Compound, Symmetry, System, Method, Remark, Conduction band minimum below the vacuum level [eV], measured
α-cristobalite SiO₂ (0 0 1) surface, #92, thickness t = 10.6 Å, HSE06@PBE, -, 4.07, SiO2 (phase not stated): electron affinity 0.9 eV
Hg2OI, C2/c, "sheet, 1 layer", PBE+D3(BJ), doubtful: the cell's symmetry or starting geometry may have kept it from a lower structure, 4.20, -
wurtzite ZnSe (101̄0) surface, #186, thickness t = 13.8 Å, HSE06@PBE, -, 3.62, ZnSe (F-43m): electron affinity 4.09 eV (300 K)
cubic InN (1 1 0) surface, -, thickness t = 16.1 Å, DFT (PBE), -, 4.89, InN (P63mc): electron affinity 5.8 eV (approximate)
CsSbF₆ (112̄0) surface, #148, thickness t = 3.8 Å, optB88-vdW, -, 4.85, -
Bi₂Sb₂SeTe₅, -, "neutral vacancy on the tellurium sublattice (next to 2 Bi and 1 Sb) in a sheet, supercell of 20 atoms", hybrid DFT (HSE06), doubtful, 4.34, -
WSSe, -, "neutral S vacancy in a sheet, 36-atom cell", DFT-LDA, doubtful, 4.05, -
MoW₂S₅Se, #8, "sheet, 2 ML", r²SCAN+D3(BJ), doubtful, 3.90, -